Simulation summary

Q: What does HSE06 hybrid DFT give for AlCu₅Mn [#123] (remark: not the ground state)?
A: The volume is 14.1 Å³/atom.

Q: What does HSE06 hybrid DFT give for Ba2SeH2 [I4/mmm] (+0.8% uniaxial strain along [100])?
A: The mean electron mass is 0.46 m_e.

Q: What does r2SCAN meta-GGA give for CoHf₅Zn₄ [#123]?
A: The lattice constant a is 3.230 Å, the lattice constant c is 16.45 Å, the density is 11.73 g/cm³ and the mean distance to the nearest neighbour is 2.803 Å.

Task: estimate the SevenNet-l3i5 (machine-learned potential) result for CsF₆KSe [#149].
Answer: lowest optical phonon at the zone centre (negative if imaginary) -134.8 cm⁻¹

Task: estimate the CHGNet 0.3.0 (machine-learned potential) result for alpha-quartz O₂Si [#154].
Answer: energy relative to the P3121 structure 0.02 meV/atom

Q: What does r2SCAN meta-GGA give for Ni2Co3RuSi4 [C2/m]?
A: The energy of formation is -0.37 eV/atom.

Q: What does DFT (PBEsol) give for Mg3CuZn2CdSi2 [Amm2]?
A: The density of states within about 0.2 eV of the Fermi level is 0.317 states/eV per atom.

Q: What does r²SCAN+D3(BJ) give for InOBr [Pmmn]?
A: The volume is 21.4 Å³/atom.

Q: What does PET-OMat-S (machine-learned potential) give for In₃Rh₄Sc [#47]?
A: The energy of formation is -0.61 eV/atom.

Q: What does HSE06 hybrid DFT give for AlCuMg₂Te₄ [#121]?
A: The volume is 30.6 Å³/atom.

Task: estimate the DFT (PBEsol) result for Ba₂LaNbO₆ [#12] (strained +1.5% in shear between [010] and [100]).
Answer: energy relative to the unstrained cell 0.303 meV/atom and shear stress 0.415 GPa

Q: What does SevenNet-l3i5 (machine-learned potential) give for Cd2MgS3 [I4/mmm]?
A: The energy of formation is -0.79 eV/atom.